Computed values

We ran PBE on GeSi2N4 (space group Pm, no. 6) (biaxial ε∥ = +2%, (001) plane) and found that its effective mass of electrons is 0.39 mₑ.
When Re2O4Cl5 (space group P1, no. 1) is calculated with r²SCAN+rVV10 (remark: doubtful), the effective mass of electrons is 4.38 mₑ.